Computed values

crystal  symmetry  theory  result
orthorhombic Cu2Si  Cmcm, #63  DFT (r2SCAN)  unscreened plasma energy of free electrons 5.56 eV; least unscreened plasma energy over polarisations 4.25 eV; lowest plasmon 18.05 eV; plasmonic quality −ε1/ε2 at 633 nm 0.33; sunlight absorbed by an opaque piece 32 %; daylight through a 10 nm film 19 %
SrNiGe  C2/m  DFT (r2SCAN)  unscreened plasma energy of free electrons 2.96 eV; least unscreened plasma energy over polarisations 2.16 eV; lowest plasmon 12.63 eV; plasmonic quality −ε1/ε2 at 633 nm 0.16; sunlight absorbed by an opaque piece 51 %; daylight through a 10 nm film 44 %
TiTaSe4  P2/m  r2SCAN+rVV10  unscreened plasma energy of free electrons 3.43 eV; least unscreened plasma energy over polarisations 1.07 eV; lowest plasmon 20.01 eV; plasmonic quality −ε1/ε2 at 633 nm 0.03; sunlight absorbed by an opaque piece 59 %; daylight through a 10 nm film 65 %
orthorhombic Zr3NiPt2ZnIn2  Amm2, #38  DFT (r2SCAN)  unscreened plasma energy of free electrons 3.03 eV; least unscreened plasma energy over polarisations 0.97 eV; lowest plasmon 13.78 eV; sunlight absorbed by an opaque piece 44 %; daylight through a 10 nm film 18 %; width of hyperbolic range 0.48 eV
monoclinic Sr5Cu2Zn5  C2/m, #12  DFT (r2SCAN)  unscreened plasma energy of free electrons 3.41 eV; least unscreened plasma energy over polarisations 2.98 eV; lowest plasmon 9.94 eV; plasmonic quality −ε1/ε2 at 633 nm 1.3; sunlight absorbed by an opaque piece 29 %; daylight through a 10 nm film 47 %
orthorhombic Ti2Ta2VB6  Cmmm, #65  DFT (r2SCAN)  unscreened plasma energy of free electrons 3.50 eV; least unscreened plasma energy over polarisations 2.57 eV; lowest plasmon 22.76 eV; sunlight absorbed by an opaque piece 45 %; daylight through a 10 nm film 27 %; width of hyperbolic range 0.00 eV
tetragonal BaAu4As3  P4/mmm, #123  DFT (r2SCAN)  unscreened plasma energy of free electrons 3.63 eV; least unscreened plasma energy over polarisations 3.26 eV; lowest plasmon 12.83 eV; sunlight absorbed by an opaque piece 46 %; daylight through a 10 nm film 23 %; width of hyperbolic range 0.00 eV
tetragonal CaAu4Al3  P4/mmm, #123  DFT (r2SCAN)  unscreened plasma energy of free electrons 6.18 eV; least unscreened plasma energy over polarisations 3.89 eV; lowest plasmon 10.38 eV; plasmonic quality −ε1/ε2 at 633 nm 1.1; sunlight absorbed by an opaque piece 23 %; daylight through a 10 nm film 26 %